DFT results

PBEsol0 predicts that NaLi3Ge8N12 [Cm] (remark: doubtful: it includes the strain energy of another functional's geometry) has a mixing enthalpy with respect to Cmc21 LiGe2N3 and Cmc21 NaGe2N3 of 11.71 meV atom⁻¹.